Task: estimate the PBE0-D3(BJ)//ωB97X-D3(BJ) result for the gas-phase ion-pair formation e⁻ + n-C3F7OCH3 → CH3OCF2CFCF3⁺ (rearranged) + F⁻ + e⁻ (parent molecule: heptafluoropropyl methyl ether) (remark: not checked against measurements).
Answer: thermochemical threshold E_th(0 K) 9.23 eV